DFT results

Compound	Space group	Theory	Colour parameter L*	CIELAB a*	b*	CIELAB chroma C*
hexagonal YRh<sub>2</sub>Ge	No. 194	r2SCAN	82	-1	7	7
cubic palladium ditelluride (PdTe<sub>2</sub>)	No. 205	r2SCAN	79	-1	5	5
monoclinic CuZn<sub>5</sub>Ga	No. 15	r2SCAN	90	0.00	-2	2
tetragonal MgAg<sub>2</sub>Al	No. 123	r2SCAN	86	2	-2	3
LaPdAl4Ge2	R-3m	r2SCAN	78	-2	2	3
monoclinic La<sub>4</sub>IrPtAg<sub>2</sub>	No. 10	r2SCAN	78	11	18	21
tetragonal Ti<sub>3</sub>Mn<sub>2</sub>Pd	No. 123	r2SCAN	80	0.00	-2	2
cubic CaRhCu<sub>4</sub>	No. 216	r2SCAN	82	3	-6	7
rhombohedral Hf<sub>4</sub>CN<sub>3</sub>	No. 166	r2SCAN	92	-7	44	45
orthorhombic Mg<sub>6</sub>Zn<sub>2</sub>Ga	No. 71	r2SCAN	93	0.00	0.00	0.00
tetragonal Ag<sub>6</sub>ZnIn	No. 123	r2SCAN	92	-1	3	3
orthorhombic Yb<sub>3</sub>Sn<sub>5</sub>	No. 63	r2SCAN	84	-1	3	3